DFT results

formula & case & method & remark & result \\
\hline
uncoated Cu$_{2}$O(111) substrate & ordered monolayer of the phosphonic acid C11H26NO3P (R-PO(OH)2 → RPO3H* + H*, R = 11-aminoundecyl, H* on a surface anion), 4.84 molecules per square nanometre, with 3 in the computational cell & rev-vdW-DF2 & this kind of calculation missed its lab check; such changes were mostly too negative; a non-stoichiometric surface may be more stable; not every molecule is bonded to the surface; protons moved, so the layer isn't quite the equation's product; includes a rearrangement of the surface & ΔWF upon coating (vacuum-level offset, band bending not included) -1.61 eV \\
bare monoclinic HfO2(001) & ordered monolayer of the phosphonic acid C4H11O3P (R-PO(OH)2 → RPO3H* + H*, R = butyl, H* on a surface anion), 2.53 molecules per nm², 2 per cell & r²SCAN+rVV10 on rev-vdW-DF2 geometries & this kind of calculation missed its lab check; such changes were mostly too negative; protons moved, so the layer isn't quite the equation's product; includes a rearrangement of the surface & ΔWF upon coating (vacuum-level offset, band bending not included) -2.18 eV \\
bare Cu(111) & ordered monolayer of the thiol C11H24S (R-SH → RS* + ½ H2, R = undecyl), 4.55 molecules per nm², 1 per cell & BEEF-vdW on rev-vdW-DF2 geometries & this kind of calculation missed its lab check; without the metal adatoms that real thiolates bind; such changes were mostly too negative & work function shift ΔΦ on coating -0.99 eV \\
bare α-Al2O3(0001) & ordered monolayer of the alcohol C12H26O (R-OH → RO* + H*, R = dodecyl, H* on a surface anion), 5.11 molecules per nm², 1 per cell & rev-vdW-DF2 & this kind of calculation missed its lab check; such changes were mostly too negative & ΔWF upon coating (vacuum-level offset, band bending not included) 1.28 eV \\